Simulation summary

intermetallic La8IrRuZn6 in Cmmm, No. 65 was studied in r2SCAN meta-GGA, where its average nearest-neighbor distance around Ir (CN = 8) equals 3.155 Å.